DFT-PBEsol run on Cr-Pt compound CrPt in P4/mmm finished: G-modulus = 118 GPa, modulus of elasticity in tension = 306 GPa
r²SCAN+rVV10 run on O7 Ru1 Te1 Ti1 in P21/c finished: E_f = -1.79 eV/atom
r²SCAN+rVV10 run on MnAuNbS4 in I222 finished: ρ = 4.70 g/cc, E_hull (compound itself excluded from the hull) = 184 meV/atom, crystal binding energy relative to isolated atoms = 4.47 eV/atom
DFT-r2SCAN run on YAl2Si2 in P-3m1, (01-11) surface finished: surface formation energy = 0.86 J/m²
r²SCAN, under hydrostatic pressure run on Co1 Ge1 S3 in C2221 finished: bulk modulus under hydrostatic pressure = 39 GPa
r²SCAN+rVV10 run on chalcopyrite CuInSe2 in I-42d finished: ρ = 5.77 g/cc, E_hull (compound itself excluded from the hull) = -33 meV/atom, crystal binding energy relative to isolated atoms = 3.58 eV/atom, total density of states (TDOS) at EF = 0.00 per eV per atom [measured: density 5.77 g/cm³ (chalcopyrite), cohesive energy 3.239 eV per atom (heat of atomization)]
r²SCAN+U run on nickel indium gallium oxide (Ni2InGaO5) in P-1 (remark: the magnetic order is undecided) finished: magnetization M = 0.22 μB per atom
r²SCAN+DMFT at 600 K with a fixed double counting, paramagnetic run on Hf6Nb2Mn11 in P-6m2, double counting: fixed, bands: r2scan, kelvin: 600 finished: calculated paramagnetic-phase band gap from dynamical mean-field theory = 0.0 eV, DMFT mass enhancement 1/Z = 1.42
DFT-r2SCAN run on ScMnAu4 in P4/mmm finished: bulk modulus B = 129 GPa
r²SCAN+rVV10 run on lanthanum scandium sulfide (LaSc3S6) in P21/c, non-spin-polarized finished: E_f = -2.31 eV/atom
DFT-r2SCAN run on barium magnesium silver silicide (Ba4MgAgSi2) in I4/mcm finished: volume per atom = 31.9 Å^3/atom
DFT-r2SCAN run on lithium copper manganese telluride (LiCuMn3Te4) in Pna21 finished: volume per atom = 23.5 Å^3/atom
r²SCAN+U run on Gd1 Ge1 Mn1 O6 Sr1 in P21 finished: E_f = -2.75 eV/atom
r²SCAN+rVV10 run on Sb2 Se5 W1 in P63/mmc finished: E_f = -0.19 eV/atom
optB86b-vdW run on Al1 Mg1 S5 Sc1 Zn1 in Pm finished: E_f = -1.40 eV/atom
r²SCANh run on Ba1 In1 K1 O4 Zn1 in I-4 finished: calculated band gap = 3.13 eV